GGA-PBEsol predicts that the band of the antisymmetric Mo-Cl stretch of Cl bonded to Mo (mixed with the skeletal bend at Mo bonded to two Cl, N and two O; one mode per cell) at the reacting site after the step O-MoOCl3* + NH3 → O-MoOCl2(NH2)* + HCl (earlier: MoOCl4 binds at O-H and loses Cl as HCl) on (101)-oriented alpha-cristobalite SiO2 with 4.9 Q3 Si-OH surface sites per nm² (1.6 nm² cell) (remark: such values missed their lab check in r2SCAN+rVV10; the product may have lower forms; less sure, as it couples to atoms that were held) has a harmonic wavenumber of 302 cm-1.